At the transition-state theory on PBEsol level, a homoepitaxial W adatom on W(211) (remark: the same calculation in r2SCAN+rVV10 missed its lab check on barriers) shows a single-path hopping rate in the second most favorable direction at 25 °C of 4.5e-43 s⁻¹, a single-path hopping rate in the second most favorable direction at 100 °C of 4.4e-32 s⁻¹, a single-path hopping rate in the second most favorable direction at 250 °C of 1.5e-19 s⁻¹ and a single-path hopping rate in the second most favorable direction at 400 °C of 1.3e-12 s⁻¹.

At the transition-state theory on HSE06//r2SCAN+rVV10 with r2SCAN+rVV10's prefactor level, a single Cu adatom on clean AlN(10$\bar{1}$0) (remark: the same calculation in r2SCAN+rVV10 missed its lab check on barriers) shows a single-path hopping rate in the second most favorable direction at 25 °C of 5.5e-08 s⁻¹, a single-path hopping rate in the second most favorable direction at 100 °C of 0.00061 s⁻¹, a single-path hopping rate in the second most favorable direction at 250 °C of 25 s⁻¹ and a single-path hopping rate in the second most favorable direction at 400 °C of 8900 s⁻¹.

At the transition-state theory on HSE06//r2SCAN+rVV10 with r2SCAN+rVV10's prefactor level, a single Pd adatom on clean GaN(10$\bar{1}$0) (remark: the same calculation in r2SCAN+rVV10 missed its lab check on barriers) shows a single-path hopping rate in the second most favorable direction at 25 °C of 2.9 s⁻¹, a single-path hopping rate in the second most favorable direction at 100 °C of 700 s⁻¹, a single-path hopping rate in the second most favorable direction at 250 °C of 360000 s⁻¹ and a single-path hopping rate in the second most favorable direction at 400 °C of 1.2e+07 s⁻¹.